Within DFT-LDA, Ge2BiSbTe6 (space group Cm) is found to have a DOS near EF (about ±0.4 eV) of 0.366 states/eV per atom.
Within TASK, MgIrZn2 (space group I4/mmm) is found to have a DOS near EF (about ±0.4 eV) of 0.300 states/eV per atom.
Ga_In (site 1 of 3) in CoIn6 intermetallic (space group P4/mmm, tetragonal) (1 out of 24) was studied in vdW-DF3-opt2, where its DOS near EF (about ±0.4 eV) equals 0.612 states/eV per atom.
Bi_Zr (next to 6 Te) in Zr3Se2Te4 (space group P-3m1, trigonal) (1 out of 12) was studied in MGGAC, where its DOS near EF (about ±0.4 eV) equals 0.218 states/eV per atom.
Within MS-B86bl, Sn_Al in cobalt aluminum silicide Co2AlSi2 (space group P-3m1, trigonal) (1 out of 9) is found to have a DOS near EF (about ±0.4 eV) of 0.316 states/eV per atom.
Within r²SCAN, the zirconium niobium titanium germanide ZrNbTiGe2 (space group Cmmm, orthorhombic) is found to have a DOS near EF (about ±0.4 eV) of 0.589 states/eV per atom and a formation energy referenced to the P4/mbm phases of Zr2TiGe2 and Nb2TiGe2 of 5.832 meV/atom.
Neutral V_Cu (site 1 of 2) in CaMg6Cu6 intermetallic (space group C2/m, monoclinic) (26-atom supercell) was studied in DFT-LDA, where its DOS near EF (about ±0.4 eV) equals 0.406 states/eV per atom.
Within r²SCAN, a neutral Ag vacancy (next to 6 Ag and 6 Pd) in Pd7Ag5 (space group Pmm2) (36-atom cell) is found to have a DOS near EF (about ±0.4 eV) of 0.818 states/eV per atom.
Zn_In in Hf5NbIn2 intermetallic (space group C2/m, monoclinic) (1 out of 8) was studied in HSE, where its DOS near EF (about ±0.4 eV) equals 0.616 states/eV per atom.
Hg substituting for Ag in AgInSe2 (space group R-3m) (1 in 7) was studied in GGA-PBEsol, where its DOS near EF (about ±0.4 eV) equals 0.331 states/eV per atom.
Neutral V_Fe (6-fold site) in GdFe5 intermetallic (space group P6/mmm, hexagonal) (36-atom supercell) was studied in HSE, where its DOS near EF (about ±0.4 eV) equals 0.464 states/eV per atom, its DOS spin polarization near EF equals -50.73 %, its net magnetic moment of the simulation cell (spin only) equals 30.56 μ_B and its maximum site-projected spin moment equals 7.565 μ_B.
Within N12, A15 Mo3Ge is found to have a DOS near EF (about ±0.4 eV) of 0.518 states/eV per atom.